First-principles data

[r2SCAN+rVV10] a free-standing (111) film of 6 cation layers cut from polar orthorhombic (Pca21) Hf0.5Zr0.5O2, polar axis c, Hf and Zr in alternate planes, bare (remark: not checked against measurements): spacing between cation layers 1 and 2 (counted from the polarization's positive face) = 2.951 Å, spacing between cation layers 2 and 3 (counted from the polarization's positive face) = 2.963 Å, spacing between cation layers 3 and 4 (counted from the polarization's positive face) = 2.963 Å, spacing between cation layers 4 and 5 (counted from the polarization's positive face) = 2.958 Å, spacing between cation layers 5 and 6 (counted from the polarization's positive face) = 2.950 Å
[r2SCAN+rVV10] isolated slab with 8 metal-atom layers built from bulk P21/c HfO2 in the (110) orientation, after replacement of 1 O with 1 NH per 38 Å² on each of the two surfaces (remark: not checked against measurements): spacing between cation layers 1 and 2 (counted from the surface, mean of both faces) = 1.278 Å, spacing between cation layers 2 and 3 (counted from the surface, mean of both faces) = 2.239 Å, spacing between cation layers 3 and 4 (counted from the surface, mean of both faces) = 1.435 Å, spacing between cation layers 4 and 5 (counted from the surface, mean of both faces) = 2.156 Å
[r2SCAN+rVV10] free-standing ZrO2 slab (parent phase: polar orthorhombic Pca21, orientation: (010), cation layers: 4), polar direction c, at the film's own equilibrium in-plane lattice, areas of the bulk-truncated cell, no surface passivation (remark: not checked against measurements): spacing between cation layers 1 and 2 (counted from the surface, mean of both faces) = 2.257 Å, spacing between cation layers 2 and 3 (counted from the surface, mean of both faces) = 2.716 Å